Fd-3m LiGa(111) on R-3m Bi4Se3(0001)
functional: r²SCAN+rVV10
W_sep: 0.902 J m-2
minimum atom–atom distance between film and substrate: 2.46 angstrom
V_CPD: -1.96 eV

Ta(110) on ZrO2(210) (polar orthorhombic hafnia structure)
functional: r²SCAN+rVV10
remark: this method failed a lab check: a work of adhesion's change between two substrates
W_sep: 1.84 J m-2
work of adhesion (lesser of the work of separation and twice the metal surface energy): 1.84 J m-2
equilibrium contact angle: 111 °

film of Ta₅Si₃(110) on Rb₂S₃(110)
functional: r²SCAN+rVV10
remark: this method failed a lab check: work of separation
W_sep: 1.96 J m-2

Fm-3m NdSe(100) on R-3m HgIn(11-20)
functional: r²SCAN+rVV10
W_sep: 1.33 J m-2
minimum atom–atom distance between film and substrate: 3.24 angstrom
V_CPD: -1.66 eV

film of GdAlO₃(100) on BaTe(100)
functional: r²SCAN+rVV10
W_sep: 1.07 J m-2
minimum atom–atom distance between film and substrate: 2.66 angstrom
dipole-induced potential shift at the interface: 0.0848 eV

film of RuP₂(101) on Mg₃P₂(100)
functional: r²SCAN+rVV10
W_sep: 1.56 J m-2
minimum atom–atom distance between film and substrate: 2.20 angstrom
dipole-induced potential shift at the interface: 0.517 eV

film of Cd(0001) on Hf₂S(0001)
functional: r²SCAN+rVV10
W_sep: 2.36 J m-2
minimum atom–atom distance between film and substrate: 2.93 angstrom
V_CPD: -0.537 eV

film of AlInP₂(100) [zincblende (110)] on CdCN₂(011̄2), lattice match 3
functional: r²SCAN+rVV10
W_sep: 0.735 J m-2
minimum atom–atom distance between film and substrate: 1.80 angstrom
dipole-induced potential shift at the interface: 1.22 eV

film of CuAl₂(110) on FePt(101)
functional: r²SCAN+rVV10
W_sep: 3.58 J m-2
minimum atom–atom distance between film and substrate: 2.46 angstrom
V_CPD: -0.344 eV

ZrO2-terminated BaZrO₃(001) (cubic perovskite structure) with an Ag(001) overlayer
functional: r²SCAN+rVV10
remark: this method failed a lab check: a work of adhesion's change between two substrates
W_sep: 0.880 J m-2
work of adhesion (lesser of the work of separation and twice the metal surface energy): 0.883 J m-2
equilibrium contact angle: 109 °

LaGaO₃(120) (orthorhombic perovskite structure) with a Rh(111) overlayer
functional: r²SCAN+rVV10
remark: this method failed a lab check: a work of adhesion's change between two substrates
W_sep: 1.62 J m-2
work of adhesion (lesser of the work of separation and twice the metal surface energy): 1.62 J m-2
equilibrium contact angle: 113 °

film of Pd₁₃Te₃(111) on Cu(111)
functional: r²SCAN+rVV10
W_sep: 2.89 J m-2
minimum atom–atom distance between film and substrate: 2.42 angstrom
V_CPD: -0.276 eV